Calculated properties

| Formula | Symmetry | Method | Remark | Formation energy [eV/atom] |
|---|---|---|---|---|
| SnCdSe2 | P3m1 | rev-vdW-DF2 | - | -0.31 |
| tetragonal BaTi2SnO6 | P4/mmm | PBEsol | - | -2.79 |
| orthorhombic Li2CdGeSe2Te2 | Ama2 | PET-OMAD-S+D3(BJ) (machine-learned potential) | - | -0.44 |
| FeRh2Ga3 | P4/mmm | RPA@r²SCAN | - | -0.53 |
| monoclinic V2RhNi8 | C2/m | PBEsol | - | -0.19 |
| tetragonal Rb3AlF6 | I4/m | RPA@r²SCAN | - | -3.40 |
| C7H9N | Fdd2 | MS1 | doubtful: it includes the strain energy of another functional's geometry | -0.14 |
| cubic Cd3GeO | Pm-3m | r2SCAN | - | -0.11 |